DFT results

r2SCAN+D3(BJ) predicts that a gold-for-mercury substitution (AuHg) in SnHgK2Se4 (I-42m) (1 of 4 replaced) has a total spin moment per cell of 1 Bohr magnetons and a largest single-site spin moment (m_max) of 0.243 Bohr magnetons.
r2SCAN+rVV10 gives a neutral O vacancy (site 4 of 4) in CaMg2Ti2O7 (Imm2) (24-atom cell) a total spin moment per cell of 2 Bohr magnetons and a largest single-site spin moment (m_max) of 0.542 Bohr magnetons.